Calculated properties

CrFePtNi in Pmm2, biaxial ε_∥ = +0.75%, (100) plane
functional: r2SCAN meta-GGA
calculated band gap E_g: 0.00 eV

SnOS in P3m1, cell parameters taken from PtOS
functional: rev-vdW-DF2
mean NN distance: 2.249 Å
mean Sn-site bond distance (CN = 6): 2.300 Å

ErPt5 in P6/mmm, uniaxial [11-20] strain of -0.8%
functional: MACE-MPA-0 (machine-learned potential)
energy relative to the unstrained structure: 0.698 meV/atom
uniaxial stress σ (positive in tension): -1.546 GPa

KAgBrI in R3m, 0.5 GPa
functional: DFT-LDA
calculated band gap E_g: 2.13 eV

Y2Si3P4O3 in P-421m
functional: SevenNet-0 (machine-learned potential)
bulk modulus B: 80 GPa

NiSe in P42/mmc, uniaxial [001] strain of -3%
functional: DFT (PBEsol)
mean Fermi velocity ⟨v_F⟩: 3.349 10⁵ m/s
energy relative to the unstrained structure: 3.965 meV/atom
uniaxial stress σ (positive in tension): -2.508 GPa

TiFeO3 in Cmcm
functional: SevenNet-l3i5 (machine-learned potential)
ΔE relative to Pnma: 55.90 meV/atom

KF in Fm-3m, uniaxial [001] strain of +1%
functional: r2SCAN+D3(BJ)-ATM
electron effective mass m*: 0.54 mₑ

Y4N3F3 in C2
functional: DFT (PBEsol)
electron effective mass m*: 0.57 mₑ

ordered PtS0.5Se1.5 in C2/m
functional: GFN1-xTB (tight binding)
volume per atom: 18.7 Å³/atom

BiSbTe3, sheet, in-plane uniaxial ε = +0.75%, ⊥ shortest lattice translation
functional: DFT-LDA
conduction band minimum below the vacuum level: 3.92 eV

Cs3Rb2Cl5 in P4/mmm
functional: PET-MAD-S 1.6 (machine-learned potential)
volume per atom: 33.5 Å³/atom

HfSiC2 in P63mc
functional: DFT (PBEsol)
E_f: 0.01 eV per atom

La2ScGaO6 in Fm-3m
functional: SevenNet-l3i5 (machine-learned potential)
remark: without LO-TO splitting
ω_max(Γ): 785 cm^-1

ordered CoGe0.5Si0.5 in P21
functional: r2SCAN meta-GGA
volume per atom: 11.3 Å³/atom

Li2PbNAs in P4/mmm
functional: optB88-vdW
elastic stiffness coefficient c33: 117.5 GPa
elastic stiffness coefficient c44: 13.76 GPa
Voigt-Reuss-Hill Poisson ratio ν_VRH: 0.303
isotropic aggregate V_P: 3.928 km/s
polycrystalline shear wave velocity: 2.090 km/s
elastic-constant Debye temperature T_D: 270.0 K

MnFeNi6 in P4/mmm, +2.4% biaxial strain in the (001) plane
functional: DFT (PBE)
a-axis lattice constant: 5.147 Å
c: 3.465 Å
density: 8.374 g cm⁻³
mean NN distance: 2.503 Å
min. Ni–1NN distance: 2.494 Å
longest Ni bond length in the first coordination shell: 2.610 Å

Sn2SbTaO6 in Pmm2
functional: DFT-LDA
volume per atom: 15.1 Å³/atom

HfVO4 in Pc, -2% biaxial strain in the (001) plane
functional: r2SCAN meta-GGA
calculated band gap E_g: 0.38 eV

CsCu2Cl3 in Cmcm, +1.6% equibiaxial strain in (001), other strain components zero
functional: DFT (PBEsol)
electron effective mass m*: 0.41 mₑ

Fe3Co2Ni in P-3m1, on the lattice of Fe3Co2Pd
functional: DFT (PBEsol)
calculated band gap E_g: 0.00 eV

Pr2O3 in P-3m1, +1% uniaxial strain along [0001]
functional: DFT (PBEsol)
D(E) averaged from about 0.2 eV below to about 0.2 eV above E_F: 2.266 states/eV per atom
spin polarization ratio near the Fermi energy: 100 %
largest local magnetic moment (spin contribution): 1.858 μ_B
energy relative to the unstrained structure: 0.470 meV/atom
uniaxial stress σ (positive in tension): 1.083 GPa

ordered Hg0.75Zn0.25Se0.5Te0.25S0.25 in Pm, biaxial ε_∥ = -1%, (001) plane
functional: r2SCAN+D3(BJ)
calculated band gap E_g: 0.00 eV

WMoO6 in Fm-3m, +2.4% biaxial strain in the (001) plane
functional: DFT (PBE)
volume per atom: 14.6 Å³/atom

Ti3NbO8 in P2/m
functional: DFT (PBE)
E_f: -2.90 eV per atom

W3SnSe5Te3 in Pm
functional: r2SCAN meta-GGA
D(E) averaged from about 0.4 eV below to about 0.4 eV above E_F: 0.258 states/eV per atom

MnS in Cmc21
functional: DFT-LDA
net spin moment: 0.00 μB per atom

ordered Ga0.5Al0.5N in Pmc21
functional: rSCAN
volume per atom: 10.9 Å³/atom

Hg3SeTe2 in P3m1
functional: DFT (PBEsol)
volume per atom: 32.6 Å³/atom

Cd2Mn2Ta2O9 in P-3c1
functional: PBE+U
a-axis lattice constant: 5.531 Å
c: 14.53 Å

ordered Zr0.75Ti0.25SeTe, sheet
functional: DFT (PBE)
remark: doubtful
vacuum work function: 4.91 eV

SrPSe3 in P21/c, biaxial ε_∥ = +0.75%, (001) plane
functional: HSE06@PBE
calculated smallest direct gap: 3.038 eV